Rh3Ga2Al2 (space group R-3m, #166) by PET-OMat-S (machine-learned potential) -> lowest optical phonon at the zone centre (negative if imaginary) 95.39 cm⁻¹
Au3Ag8 (space group C2/m, #12) by GGA-PBEsol -> lowest optical phonon at the zone centre (negative if imaginary) 48.33 cm⁻¹
CrFe2Pd8 (space group C2/m) by PET-OMat-S (machine-learned potential) (remark: not the ground state) -> lowest optical phonon at the zone centre (negative if imaginary) 78.06 cm⁻¹
MgIrZn2 (space group I-4m2) by PET-MAD-S 1.6 (machine-learned potential) -> lowest optical phonon at the zone centre (negative if imaginary) 122.4 cm⁻¹
Mg3La3IrPd2 (space group P-62m, #189) by PET-OMat-S (machine-learned potential) -> lowest optical phonon at the zone centre (negative if imaginary) 72.31 cm⁻¹
RbLiTeCl6 (space group P312, #149) by PET-OMat-S (machine-learned potential) -> lowest optical phonon at the zone centre (negative if imaginary) 42.72 cm⁻¹
CaTaNO2 (space group I4/mcm, #140) by MACE-MPA-0 (machine-learned potential) -> lowest optical phonon at the zone centre (negative if imaginary) -205.9 cm⁻¹
Re2SeTe3 (space group P-1) by rVV10 -> lowest optical phonon at the zone centre (negative if imaginary) 87.85 cm⁻¹
MgYAuCu (space group F-43m, #216) by SevenNet-0 (machine-learned potential) -> lowest optical phonon at the zone centre (negative if imaginary) 65.84 cm⁻¹
VPd (space group Pnma, #62) by SevenNet-l3i5 (machine-learned potential) -> lowest optical phonon at the zone centre (negative if imaginary) 29.34 cm⁻¹
MgScPt (space group Pnma, #62) by PET-MAD-S 1.6 (machine-learned potential) -> lowest optical phonon at the zone centre (negative if imaginary) 44.89 cm⁻¹
CaCuIn (space group P-62m, #189) by PET-OMat-S (machine-learned potential) -> lowest optical phonon at the zone centre (negative if imaginary) 70.43 cm⁻¹